{"compound": "4H-silicon carbide", "system": "F(C)–B(C), 4H, q = +2, Cs symmetry", "method": "r2SCAN", "average distance between the defect B atom and 3 neighboring Si atoms [angstrom]": 1.887, "F–Si bond length at the defect [angstrom]": 1.825, "net spin magnetic moment [μ_B]": 0}